First-principles data

crystal, symmetry, system, theory, result
RuPt2AgAl2, P-4m2, -, mBEEF, N(E) within ~0.2 eV of E_F 0.688 states/eV per atom
TaMoAu2, Cmmm, lattice fixed to that of TaMoIr2, AM05, N(E) within ~0.2 eV of E_F 0.916 states/eV per atom; ⟨v_F⟩ 3.637 10⁵ m/s
NiSn, P63/mmc, -, optB86b-vdW, N(E) within ~0.2 eV of E_F 0.545 states/eV per atom; ⟨v_F⟩ 6.761 10⁵ m/s
MgLu3O, Pm-3m, "biaxially strained by +3% in the (111) plane, cell otherwise fixed", HSE, N(E) within ~0.2 eV of E_F 0.506 states/eV per atom; total energy per atom referenced to zero strain 19.85 meV/atom; average in-plane stress (σ_xx + σ_yy)/2 (tensile > 0) 4.730 GPa
Sc3Zn2Ga, P4/mmm, -, r²SCAN, N(E) within ~0.2 eV of E_F 0.701 states/eV per atom; direction-averaged Drude plasma frequency 3.710 eV; unscreened plasma energy in the basal plane 3.752 eV; Drude ħω_p (c-axis component) 3.623 eV; orientationally averaged ρλ figure of merit 14.67 10⁻¹⁶ Ω m²; basal-plane ρλ 14.26 10⁻¹⁶ Ω m²
InAl2P3, Immm, lattice fixed to that of GaAl2P3, WC, N(E) within ~0.2 eV of E_F 0.409 states/eV per atom
IrAgTe4, P2/m, under an applied pressure of 1 GPa, DFT-LDA, N(E) within ~0.2 eV of E_F 0.404 states/eV per atom
Si2Ge3C, Imm2, under an applied pressure of 5 GPa, DFT-LDA, N(E) within ~0.2 eV of E_F 0.045 states/eV per atom
PtNi2Si4, R-3m, under an applied pressure of 3 GPa, DFT-LDA, N(E) within ~0.2 eV of E_F 0.267 states/eV per atom
NbIr2, I4/mmm, -, BLYP, N(E) within ~0.2 eV of E_F 1.505 states/eV per atom; ⟨v_F⟩ 2.579 10⁵ m/s
Mg3Au2Cu, Cmmm, lattice fixed to that of Mg3Ir2Cu, HSE, N(E) within ~0.2 eV of E_F 0.229 states/eV per atom
Pd5CdP, P4/mmm, -, HSE, N(E) within ~0.2 eV of E_F 0.247 states/eV per atom